| Compound | Space group | Case | Functional | Remark | Result |
|---|---|---|---|---|---|
| ZrSnS2Se2 | Cm | biaxially strained by +3% in the (010) plane | PBEsol | - | energy relative to the unstrained cell 8.894 meV/atom; mean in-plane stress, positive in tension 1.978 GPa |
| Cs2AuBi | Cmcm | biaxially strained by +1.5% in the (001) plane | PET-OMat-S (machine-learned potential) | - | energy relative to the unstrained cell 1.342 meV/atom; mean in-plane stress, positive in tension 0.301 GPa |
| Ba2WCuO6 | I4/mmm | biaxially strained by +2% in the (001) plane | SevenNet-0 (machine-learned potential) | - | energy relative to the unstrained cell 5.617 meV/atom; mean in-plane stress, positive in tension 2.709 GPa |
| MgZnO2 | I-42d | +1.5% biaxial strain in the (001) plane | rigid-ion Morse (force field) | - | energy relative to the unstrained cell 1.006 meV/atom; mean in-plane stress, positive in tension 0.862 GPa |
| TiCo2As2 | P-3m1 | +1.5% [1-100] uniaxial strain | MACE-MPA-0 (machine-learned potential) | - | energy relative to the unstrained cell 1.119 meV/atom; uniaxial stress, positive in tension 1.604 GPa |
| monoclinic BaBiO3 | C2/m | shear strain of +5.4% between the [010] and [100] directions | PET-OMAD-S (machine-learned potential) | - | energy relative to the unstrained cell 5.289 meV/atom; shear stress 1.959 GPa |
| chalcostibite CuSbS2 | - | -3.6% [010] uniaxial strain | r²SCAN | - | energy relative to the unstrained cell 7.598 meV/atom; uniaxial stress, positive in tension -3.220 GPa |
| Na2O | Fd-3m | biaxially strained by +2% in the (111) plane | LDA | - | energy relative to the unstrained cell 2.162 meV/atom; mean in-plane stress, positive in tension 0.450 GPa |
| Sb4Te3 | R-3m | -4.5% strain along the [11-20] axis, no transverse cell relaxation | HSE06 | - | energy relative to the unstrained cell 18.13 meV/atom; uniaxial stress, positive in tension -4.134 GPa |
| SnTeS4 | P2/m | shear strain of +4.5% between the [100] and [010] directions | rev-vdW-DF2 | - | energy relative to the unstrained cell 1.578 meV/atom; shear stress 0.473 GPa |
| Sc6IrCo5 | Cmmm | +3% uniaxial strain along [001] | SevenNet-0 (machine-learned potential) | - | energy relative to the unstrained cell 3.649 meV/atom; uniaxial stress, positive in tension 2.575 GPa |
| In4BAs3Sb2 | Cm | +2% biaxial strain in the (001) plane | r²SCAN | - | energy relative to the unstrained cell 6.710 meV/atom; mean in-plane stress, positive in tension 1.965 GPa |
| TaW3Cu2 | Cmmm | +1.5% [010] uniaxial strain | EAM (force field) | doubtful: it relaxed to a cell whose proportions differ from the given one's by over 8% | energy relative to the unstrained cell 2.755 meV/atom; uniaxial stress, positive in tension 3.825 GPa |
| CaNaAuGeS4 | C2 | -1.5% biaxial strain in the (010) plane | MACE-MPA-0 (machine-learned potential) | - | energy relative to the unstrained cell 2.294 meV/atom; mean in-plane stress, positive in tension -1.023 GPa |
| Bi2WO6 | C2/m | -4.5% uniaxial strain along [010] | PET-OMat-S+D3(BJ) (machine-learned potential) | - | energy relative to the unstrained cell 29.39 meV/atom; uniaxial stress, positive in tension -14.04 GPa |
| Ag2SnSiTe4 | P1 | +4.5% uniaxial strain along [010] | PBEsol | - | energy relative to the unstrained cell 2.565 meV/atom; uniaxial stress, positive in tension 0.528 GPa |
| Hg4ZnSeTe4 | I-4m2 | biaxially strained by -1% in the (001) plane | Stillinger-Weber (force field) | - | energy relative to the unstrained cell 1.124 meV/atom; mean in-plane stress, positive in tension -0.573 GPa |
| chalcopyrite AgInSe2 | I-42d | +0.8% uniaxial strain along [001] | SevenNet-l3i5 (machine-learned potential) | - | energy relative to the unstrained cell 0.128 meV/atom; uniaxial stress, positive in tension 0.176 GPa |
| Mg2ZrPbO6 | R3 | +1% biaxial strain in the (0001) plane | r²SCAN | - | energy relative to the unstrained cell 2.165 meV/atom; mean in-plane stress, positive in tension 3.179 GPa |
| C5Cl3MnO5Sn | P21/c | biaxially strained by -1% in the (001) plane | rVV10 | - | energy relative to the unstrained cell 0.305 meV/atom; mean in-plane stress, positive in tension -0.252 GPa |
| Au2CdGeS4 | Pmn21 | biaxially strained by +1.6% in the (100) plane | PBEsol | - | energy relative to the unstrained cell 1.736 meV/atom; mean in-plane stress, positive in tension 0.839 GPa |
| MoO3 | Cmcm | +2% uniaxial strain along [100] | rev-vdW-DF2 | - | energy relative to the unstrained cell 6.834 meV/atom; uniaxial stress, positive in tension 8.946 GPa |
| Zn4TeSSe2 | Cm | +2.4% strain along the [010] axis, no transverse cell relaxation | Stillinger-Weber (force field) | - | energy relative to the unstrained cell 5.829 meV/atom; uniaxial stress, positive in tension 3.205 GPa |
| Ca2SnO4 | Pbam | biaxially strained by +3% in the (100) plane | rigid-ion Morse (force field) | - | energy relative to the unstrained cell 17.36 meV/atom; mean in-plane stress, positive in tension 6.739 GPa |
| NaCaLuH6 | P-6 | +0.8% biaxial strain in the (11-20) plane | PBEsol | - | energy relative to the unstrained cell 0.343 meV/atom; mean in-plane stress, positive in tension 0.985 GPa |
| zinc-blende InP | F-43m | +6.75% shear strain between [001] and [110] | Vashishta (force field) | - | energy relative to the unstrained cell 13.19 meV/atom; shear stress 2.454 GPa |
| In2Ga2BAs5 | Cm | -2% [100] uniaxial strain | r²SCAN | - | energy relative to the unstrained cell 3.904 meV/atom; uniaxial stress, positive in tension -2.712 GPa |
| InGa4AlN6 | P3 | -1.5% [0001] uniaxial strain | PET-OMAD-S (machine-learned potential) | - | energy relative to the unstrained cell 2.453 meV/atom; uniaxial stress, positive in tension -4.426 GPa |
| CuBSSe | Cc | biaxially strained by +0.8% in the (100) plane | PET-OMAD-S (machine-learned potential) | - | energy relative to the unstrained cell 1.306 meV/atom; mean in-plane stress, positive in tension 1.755 GPa |
| SrBi2O4 | C2/m | biaxially strained by -3% in the (100) plane | MACE-MPA-0+D3(BJ) (machine-learned potential) | - | energy relative to the unstrained cell 9.018 meV/atom; mean in-plane stress, positive in tension -2.604 GPa |
| Cs2KTiF6 | Fm-3m | -2.25% biaxial strain in the (111) plane, other dimensions held | PET-OMat-S (machine-learned potential) | - | energy relative to the unstrained cell 4.664 meV/atom; mean in-plane stress, positive in tension -1.804 GPa |
| Sr2Cu2ZrSe5 | C2/m | -1.5% [010] uniaxial strain | PBEsol | - | energy relative to the unstrained cell 1.632 meV/atom; uniaxial stress, positive in tension -1.498 GPa |